B6Ba3O16Si2 (P-1, no. 2), p-type conduction by r2SCAN with spin–orbit coupling (remark: The holes are so heavy that they may hop rather than move in bands, which the calculation assumes) → Seebeck coefficient α for a doping density of 1e+18/cm³ at 900 K 828 μV/K, Seebeck coefficient α for a doping density of 1e+19/cm³ at 900 K 630 μV/K, Seebeck coefficient α for a doping density of 1e+20/cm³ at 900 K 431 μV/K, Seebeck coefficient α for a doping density of 1e+21/cm³ at 900 K 229 μV/K
ordered Mg0.25Zn0.75Se (I-42m, no. 121), p-type conduction by r2SCAN with spin–orbit coupling → Seebeck coefficient α for a doping density of 1e+18/cm³ at 900 K 695 μV/K, Seebeck coefficient α for a doping density of 1e+19/cm³ at 900 K 497 μV/K, Seebeck coefficient α for a doping density of 1e+20/cm³ at 900 K 304 μV/K, Seebeck coefficient α for a doping density of 1e+21/cm³ at 900 K 141 μV/K
Hg2MgTe3 (Cmc2_1, no. 36), p-type conduction by HSE06 with spin–orbit coupling → Seebeck coefficient α for a doping density of 1e+18/cm³ at 900 K 554 μV/K, Seebeck coefficient α for a doping density of 1e+19/cm³ at 900 K 421 μV/K, Seebeck coefficient α for a doping density of 1e+20/cm³ at 900 K 232 μV/K, Seebeck coefficient α for a doping density of 1e+21/cm³ at 900 K 79 μV/K
N2O3Ti3 (Cm, no. 8), conduction electrons by r2SCAN with spin–orbit coupling → Seebeck coefficient α for a doping density of 1e+18/cm³ at 900 K -695 μV/K, Seebeck coefficient α for a doping density of 1e+19/cm³ at 900 K -497 μV/K, Seebeck coefficient α for a doping density of 1e+20/cm³ at 900 K -300 μV/K, Seebeck coefficient α for a doping density of 1e+21/cm³ at 900 K -113 μV/K
Ag8SF6 (R-3), holes by HSE06 with spin–orbit coupling → Seebeck coefficient α for a doping density of 1e+18/cm³ at 900 K 491 μV/K, Seebeck coefficient α for a doping density of 1e+19/cm³ at 900 K 577 μV/K, Seebeck coefficient α for a doping density of 1e+20/cm³ at 900 K 382 μV/K, Seebeck coefficient α for a doping density of 1e+21/cm³ at 900 K 183 μV/K
Al2Ge2Sr3 (Immm, no. 71), conduction electrons by HSE06 with spin–orbit coupling → Seebeck coefficient α for a doping density of 1e+18/cm³ at 900 K -6 μV/K, Seebeck coefficient α for a doping density of 1e+19/cm³ at 900 K -6 μV/K, Seebeck coefficient α for a doping density of 1e+20/cm³ at 900 K -6 μV/K, Seebeck coefficient α for a doping density of 1e+21/cm³ at 900 K -4 μV/K
Ca4Fe3H22Mg4 (P-43m, no. 215), conduction electrons by HSE06 with spin–orbit coupling → Seebeck coefficient α for a doping density of 1e+18/cm³ at 900 K -744 μV/K, Seebeck coefficient α for a doping density of 1e+19/cm³ at 900 K -546 μV/K, Seebeck coefficient α for a doping density of 1e+20/cm³ at 900 K -350 μV/K, Seebeck coefficient α for a doping density of 1e+21/cm³ at 900 K -170 μV/K
AgAl2CuS4 (I-42m, no. 121), conduction electrons by HSE06 with spin–orbit coupling → Seebeck coefficient α for a doping density of 1e+18/cm³ at 900 K -463 μV/K, Seebeck coefficient α for a doping density of 1e+19/cm³ at 900 K -269 μV/K, Seebeck coefficient α for a doping density of 1e+20/cm³ at 900 K -108 μV/K